DFT results

r2SCAN meta-GGA run on cubic HfCo4Pd (F-43m) finished: plasma energy = 3.74 eV, RMS Fermi velocity = 2.50 ×10⁵ m/s, ρλ = 12.1 ×10⁻¹⁶ Ω m², current spin polarisation P = 52 %
r2SCAN meta-GGA run on monoclinic Sc2V4Ga3N3 (C2/c) finished: plasma energy = 1.59 eV, RMS Fermi velocity = 1.73 ×10⁵ m/s, ρλ = 38.3 ×10⁻¹⁶ Ω m², minimum plasma frequency = 0.88 eV, Drude plasma energy (maximum over directions) = 1.88 eV, ρλ along the most favorable axis = 27.8 ×10⁻¹⁶ Ω m²
r2SCAN meta-GGA run on cubic La2NiGa6 (Fm-3m) finished: plasma energy = 3.97 eV, RMS Fermi velocity = 5.94 ×10⁵ m/s, ρλ = 20.0 ×10⁻¹⁶ Ω m²
r2SCAN meta-GGA run on monoclinic Hf2Pd3Zn2 (C2/m) finished: plasma energy = 3.38 eV, RMS Fermi velocity = 4.33 ×10⁵ m/s, ρλ = 20.0 ×10⁻¹⁶ Ω m², minimum plasma frequency = 3.15 eV, Drude plasma energy (maximum over directions) = 3.78 eV, ρλ along the most favorable axis = 16.4 ×10⁻¹⁶ Ω m²
r2SCAN meta-GGA run on hexagonal Mg6AgAu (P-6m2) finished: plasma energy = 6.87 eV, RMS Fermi velocity = 10.8 ×10⁵ m/s, ρλ = 11.6 ×10⁻¹⁶ Ω m², minimum plasma frequency = 6.79 eV, Drude plasma energy (maximum over directions) = 7.03 eV, ρλ along the most favorable axis = 11.2 ×10⁻¹⁶ Ω m²
r2SCAN meta-GGA run on monoclinic FeRh3Ir (P2_1/m) finished: plasma energy = 3.21 eV, RMS Fermi velocity = 2.36 ×10⁵ m/s, ρλ = 12.4 ×10⁻¹⁶ Ω m², minimum plasma frequency = 3.01 eV, Drude plasma energy (maximum over directions) = 3.33 eV, ρλ along the most favorable axis = 11.7 ×10⁻¹⁶ Ω m²
r2SCAN meta-GGA run on HfTi3Rh6 (P21/m) finished: plasma energy = 2.66 eV, RMS Fermi velocity = 2.64 ×10⁵ m/s, ρλ = 20.4 ×10⁻¹⁶ Ω m², minimum plasma frequency = 2.46 eV, Drude plasma energy (maximum over directions) = 2.80 eV, ρλ along the most favorable axis = 18.0 ×10⁻¹⁶ Ω m²
r2SCAN meta-GGA run on monoclinic Ba2Pd6SnSi (C2/m) finished: plasma energy = 3.21 eV, RMS Fermi velocity = 4.58 ×10⁵ m/s, ρλ = 23.7 ×10⁻¹⁶ Ω m², minimum plasma frequency = 3.16 eV, Drude plasma energy (maximum over directions) = 3.28 eV, ρλ along the most favorable axis = 21.1 ×10⁻¹⁶ Ω m²